Simulation summary

At the r²SCAN level, ordered Hf$_{0.75}$Zr$_{0.25}$C (space group #221) shows an average QTAIM atomic volume of Hf of 11.2 Å³, an average QTAIM atomic volume of Zr of 11.2 Å³ and an average QTAIM atomic volume of C of 14.1 Å³. At the r²SCAN level, YZr$_{2}$Ir$_{3}$ (space group #123) shows an average QTAIM atomic volume of Y of 14.5 Å³, an average QTAIM atomic volume of Zr of 12.2 Å³ and an average QTAIM atomic volume of Ir of 24.4 Å³. At the r²SCAN level, Ti$_{5}$Ga$_{2}$As (space group #38) shows an average QTAIM atomic volume of Ti of 12.3 Å³, an average QTAIM atomic volume of Ga of 22.0 Å³ and an average QTAIM atomic volume of As of 23.2 Å³. According to r²SCAN+rVV10, MoTeSe (space group #164) has an average QTAIM atomic volume of Mo of 15.0 Å³, an average QTAIM atomic volume of Te of 29.0 Å³ and an average QTAIM atomic volume of Se of 25.3 Å³. At the r²SCAN+rVV10 level, LiPd$_{2}$S$_{3}$ (space group #166) shows an average QTAIM atomic volume of Li of 4.5 Å³, an average QTAIM atomic volume of Pd of 18.7 Å³ and an average QTAIM atomic volume of S of 23.4 Å³. At the r²SCAN level, TmRu$_{2}$ (space group #194) shows an average QTAIM atomic volume of Tm of 14.3 Å³ and an average QTAIM atomic volume of Ru of 18.5 Å³. At the r²SCAN level, CaYAl (space group P63/mmc) shows an average QTAIM atomic volume of Ca of 16.0 Å³, an average QTAIM atomic volume of Y of 21.3 Å³ and an average QTAIM atomic volume of Al of 45.2 Å³. According to r²SCAN, Ba5AgSi2 (space group I4/mcm) has an average QTAIM atomic volume of Ba of 36.1 Å³, an average QTAIM atomic volume of Ag of 54.2 Å³ and an average QTAIM atomic volume of Si of 39.2 Å³.